Relaxed structures from a DFT study of the reaction Si-H* + B(OEt)3 → Si-B(OEt)2* + EtOH (ligand exchange on a hydrogen-ended surface) on Si(100)-(2×1), with one H on each dimer atom

They can include metastable forms, forms that only their symmetry keeps from distorting, and reference structures, such as a clean host or a free molecule. Many lattices were held, and may come from another functional. Learned potentials proposed many of the starting structures, and made any amorphous part.

A slab (1 B, 4 C, 33 H, 2 O and 56 Si atoms), relaxed in r2SCAN+rVV10 with the first 32 atoms held:
96
Lattice="10.8715 0 0 0 10.8715 0 0 0 27.5" pbc="T T F"
H 0.806 0.806 6.006
H 6.239 0.804 6
H 1.912 1.912 6.006
H 7.35 1.914 6
H 3.524 3.524 6.006
H 8.957 3.522 6
H 4.63 4.63 6.006
H 10.068 4.632 6
H 0.804 6.239 6
H 6.242 6.242 6.006
H 7.348 7.348 6.006
H 1.914 7.35 6
H 3.522 8.957 6
H 8.959 8.959 6.006
H 4.632 10.068 6
H 10.066 10.066 6.006
Si 0 0 6.928
Si 5.436 0 6.928
Si 2.718 2.718 6.928
Si 8.154 2.718 6.928
Si 0 5.436 6.928
Si 5.436 5.436 6.928
Si 2.718 8.154 6.928
Si 8.154 8.154 6.928
Si 4.077 1.359 8.287
Si 9.513 1.359 8.287
Si 1.359 4.077 8.287
Si 6.795 4.077 8.287
Si 4.077 6.795 8.287
Si 9.513 6.795 8.287
Si 1.359 9.513 8.287
Si 6.795 9.513 8.287
Si 8.13 0.024 9.643
Si 5.46 2.695 9.642
Si 10.85 2.741 9.644
Si 8.178 5.409 9.64
Si 2.695 5.459 9.643
Si 0.023 8.132 9.641
Si 5.411 8.179 9.642
Si 2.741 10.849 9.642
Si 1.36 1.358 10.918
Si 4.076 4.074 10.914
Si 6.795 6.792 10.907
Si 9.513 9.512 10.913
Si 6.793 1.359 11.083
Si 9.512 4.074 11.083
Si 1.359 6.798 11.081
Si 4.076 9.516 11.083
Si 10.867 0.002 12.231
Si 2.723 2.713 12.234
Si 5.435 5.437 12.223
Si 8.149 8.151 12.218
Si 5.436 0 12.486
Si 8.154 2.714 12.486
Si 10.869 5.439 12.479
Si 2.715 8.158 12.483
Si 9.581 1.269 13.73
Si 4.007 1.435 13.736
Si 1.436 4.005 13.713
Si 6.718 4.158 13.714
Si 4.156 6.723 13.714
Si 9.432 6.876 13.714
Si 6.882 9.439 13.707
Si 1.275 9.593 13.725
Si 2.204 0.513 14.942
Si 0.502 2.219 14.93
Si 4.929 3.239 14.938
Si 3.224 4.936 14.93
Si 7.643 5.948 14.931
Si 5.946 7.655 14.926
Si 10.347 8.672 14.935
Si 8.628 10.37 14.978
H 2.563 0.133 16.345
H 0.132 2.612 16.324
H 5.31 2.903 16.34
H 2.846 5.314 16.325
H 8.019 5.569 16.327
H 5.569 8.018 16.324
H 10.748 8.267 16.317
B 7.846 0.05 16.784
O 6.492 0.169 16.768
H 10.396 0.002 17.086
H 4.822 0.943 17.622
O 8.523 0.309 17.931
C 5.771 0.524 17.966
C 9.936 0.16 18.071
H 4.995 9.413 18.291
H 10.32 1.106 18.467
H 6.322 1.302 18.504
H 9.857 8.945 18.595
C 5.544 10.182 18.838
C 10.244 9.883 19.001
H 0.454 9.781 19.126
H 6.494 9.762 19.175
H 4.96 10.461 19.72
H 9.794 10.051 19.982

A slab (1 B, 4 C, 33 H, 2 O and 56 Si atoms), relaxed in r2SCAN+rVV10 with the first 32 atoms held:
96
Lattice="10.8715 0 0 0 10.8715 0 0 0 27.5" pbc="T T F"
H 0.806 0.806 6.006
H 6.239 0.804 6
H 1.912 1.912 6.006
H 7.35 1.914 6
H 3.524 3.524 6.006
H 8.957 3.522 6
H 4.63 4.63 6.006
H 10.068 4.632 6
H 0.804 6.239 6
H 6.242 6.242 6.006
H 7.348 7.348 6.006
H 1.914 7.35 6
H 3.522 8.957 6
H 8.959 8.959 6.006
H 4.632 10.068 6
H 10.066 10.066 6.006
Si 0 0 6.928
Si 5.436 0 6.928
Si 2.718 2.718 6.928
Si 8.154 2.718 6.928
Si 0 5.436 6.928
Si 5.436 5.436 6.928
Si 2.718 8.154 6.928
Si 8.154 8.154 6.928
Si 4.077 1.359 8.287
Si 9.513 1.359 8.287
Si 1.359 4.077 8.287
Si 6.795 4.077 8.287
Si 4.077 6.795 8.287
Si 9.513 6.795 8.287
Si 1.359 9.513 8.287
Si 6.795 9.513 8.287
Si 8.13 0.025 9.642
Si 5.459 2.694 9.644
Si 10.847 2.742 9.64
Si 8.176 5.413 9.644
Si 2.697 5.458 9.642
Si 0.023 8.13 9.641
Si 5.414 8.177 9.641
Si 2.746 10.848 9.641
Si 1.36 1.36 10.905
Si 4.078 4.078 10.917
Si 6.794 6.798 10.917
Si 9.512 9.512 10.911
Si 6.796 1.36 11.086
Si 9.506 4.068 11.082
Si 1.36 6.794 11.078
Si 4.087 9.516 11.083
Si 0.002 0.003 12.216
Si 2.712 2.718 12.224
Si 5.442 5.434 12.233
Si 8.147 8.165 12.231
Si 5.447 0 12.495
Si 8.154 2.708 12.496
Si 10.866 5.43 12.47
Si 2.725 8.156 12.471
Si 9.584 1.25 13.719
Si 3.996 1.437 13.715
Si 1.422 3.996 13.714
Si 6.718 4.148 13.734
Si 4.155 6.724 13.714
Si 9.431 6.868 13.699
Si 1.288 9.591 13.698
Si 6.894 9.448 13.752
Si 2.206 0.506 14.929
Si 0.494 2.201 14.929
Si 4.901 3.24 14.925
Si 3.207 4.94 14.918
Si 7.648 5.948 14.935
Si 5.943 7.649 14.94
Si 10.38 8.645 14.906
Si 8.679 10.362 15.019
H 10.834 8.183 16.25
H 2.587 0.125 16.324
H 0.119 2.568 16.33
H 5.211 2.889 16.334
H 2.836 5.314 16.316
H 8.04 5.587 16.332
H 5.566 8.012 16.34
O 7.606 1.528 16.725
B 8.234 0.328 16.84
H 7.157 3.344 17.504
H 9.091 8.82 17.566
H 0.291 10.246 17.658
C 7.387 2.349 17.893
O 8.552 10.756 18.081
H 5.343 1.717 18.177
C 9.253 9.546 18.371
H 8.321 2.406 18.462
C 10.723 9.832 18.57
C 6.261 1.831 18.76
H 0.391 8.915 18.821
H 6.518 0.867 19.2
H 8.804 9.141 19.283
H 10.864 10.554 19.378
H 6.065 2.541 19.568
